Calculated properties

DFT (r2SCAN) run on (010)-oriented monoclinic KCNSe surface [P21/c], 3.7 Å thin film finished: ionisation energy = 5.58 eV
hybrid DFT (HSE06) run on (11-20)-oriented trigonal CsGeBiBr6 surface [P312], 10.9 Å thin film finished: ionisation energy = 6.86 eV
HSE06+D3 run on monoclinic Sn4GeS5Se5 [Cm], 2D slab, 2-layer-thick film (remark: doubtful) finished: ionisation energy = 6.82 eV
DFT (r2SCAN) run on (100)-oriented tetragonal Cd5S4Te surface [I-4m2], 8.5 Å thin film finished: ionisation energy = 5.51 eV
MGGAC run on (11-20)-oriented trigonal CsYSnCl6 surface [P312], 7.2 Å thin film finished: ionisation energy = 7.13 eV
r²SCAN+rVV10 run on Sr2AuSb [Fm-3m], (110) surface, 13.7 Å film finished: ionisation energy = 3.29 eV
DFT (PBEsol) run on (100)-oriented orthorhombic Ag2GeS2Te surface [Imm2], 4.1 Å thin film finished: ionisation energy = 5.18 eV
DFT (PBEsol) run on LuScS2Br2, Te substituting for Br (next to 2 Lu) in a sheet, substituted fraction x = 1/12 (remark: doubtful) finished: ionisation energy = 6.15 eV
hybrid DFT (HSE06) run on (110)-oriented tetragonal YScN2 surface [I41/amd], 6.6 Å thin film finished: ionisation energy = 3.56 eV
hybrid DFT (HSE06) run on (11-20)-oriented rhombohedral Al2B3P4As surface [R3m], 5.2 Å thin film (remark: doubtful: the cells may differ in a second way, such as a distortion that only some of them made, so their differences needn't come from the stated change) finished: ionisation energy = 5.37 eV
DFT (PBEsol) run on (100)-oriented orthorhombic RhGeTe surface [Pbca], 9.5 Å thin film finished: ionisation energy = 4.76 eV
DFT (PBEsol) run on (11-20)-oriented rhombohedral Mg2Cd2Se3Te surface [R3m], 4.3 Å thin film finished: ionisation energy = 5.96 eV
DFT (LDA) run on Rb2LiCrI6 [P-3m1], (10-10) surface, 20.5 Å film finished: ionisation energy = 5.41 eV
DFT (r2SCAN) run on Cs2PdH2 [Pnnm], (001) surface, 10.8 Å film finished: ionisation energy = 2.85 eV
vdW-DF-C09 run on (100)-oriented orthorhombic RbAu2AsS4 surface [I222], 9.3 Å thin film finished: ionisation energy = 5.50 eV
HSE06+D3(BJ) run on monoclinic MgV2O2F8 [C2/m], 2D slab, 2-layer-thick film finished: ionisation energy = 11.16 eV